hydroxylated monoclinic HfO2 (-111) facet with 2.3 terminal OH and 2.3 μ-OH groups per nm², surface Hf atom (bonded to 6 O, and to Cl of the adsorbate; 2.0 Å below the adsorbate-free surface's top heavy atom) beside reacted SiMe3Cl (split into C3H9Si (on O) and Cl (on Hf)), coverage 0.76 per nm² / r2SCAN ΔSCF on r2SCAN+rVV10 geometries (remark: its lab check passed, but had no case like this; other products may be lower; less sure for a transition metal in a compound) / Hf 4f7/2 core-level shift with respect to the substrate line 0.10 eV / Hf 4f7/2 initial-state shift vs. the substrate line 0.08 eV / relaxation contribution to the Hf 4f7/2 chemical shift with respect to the substrate peak 0.02 eV